TiSbSe4 (space group #12), 2D form, 1 ML
functional: HSE06+D3(BJ)
remark: doubtful
workfunction: 5.60 eV

La4GeSb, (001) film, about 9 Å thick (on the ordered crystal's own axes), with P for the outermost Sb
functional: vdW-DF3-opt2
workfunction: 3.40 eV